With ωB97M-V//r2SCAN+rVV10, we obtain for the reaction [C2F3O2]* + Ru(tmm)(CO)3 → [C2F3O2]Ru(tmm)(CO)2* + CO (Ru(tmm)(CO)3 = tricarbonyl(trimethylenemethane)ruthenium) at a full inhibitor layer of CF3COOH (bound by CF3COOH + OH* → C2O2F3* + H2O; 3.4 per nm²) on amorphous SiO2 surface with an OH density of 4.1 nm⁻² (1.45 nm² cell) (remark: not checked against measurements; an unconfirmed saddle; one patch of a glass that a learned potential made; the slab has a lower form) a transition-state energy (relative to the separated reactants) of 1.17 eV and an activation barrier (from the adsorbed state) of 1.79 eV.